First-principles data

[r2SCAN meta-GGA] amorphous Ga2O3, O atom (bonded to 4 Ga; 2.52 Å from the defect) at interstitial H (charge -1; as a hydroxyl; nearest metals Ga at 2.4 Å, Ga at 2.6 Å, Ga at 2.7 Å, Ga at 2.8 Å and Ga at 2.9 Å) (remark: such values missed their lab check; a learned potential made the glass; metals trap two of the electrons, and in HSE06 such forms are almost never as stable as charge +1; includes a lasting rearrangement of the glass): ¹⁷O C_Q = -2.26 MHz, EFG asymmetry parameter η = 0.34
[ωB97X-D3(BJ)] gaseous CoCl(CO)2, name: dicarbonylchlorocobalt: Hirshfeld charge of the cobalt atom = 0.19 e, Hirshfeld charge of the chlorine atom = -0.33 e, Hirshfeld group charge per coordinated carbonyl = 0.07 e, net Hirshfeld spin population at the Co site = 1.95, net Hirshfeld spin population at the Cl site = 0.09, Hirshfeld-integrated spin density on each CO fragment = -0.02
[r2SCAN-D4 on a saddle from the learned potential OrbMol-v2] silylation channel of the gas-phase MoF6 + SiH4 reaction leading to Mo(SiH3)F5 + HF (remark: not checked against measurements; DFT didn't confirm this saddle): Eel(TS) − ΣE_el(isolated reactants) for the singlet path = 168.8 kJ mol⁻¹
[HSE06 hybrid DFT] Ge-for-Se substitution in suspended single-layer GeSe with puckered (phosphorene-like) structure: stable charge state at midgap Fermi level = 0.00 e, highest stable charge state = 0.00 e, smallest stable q (signed) = -1 e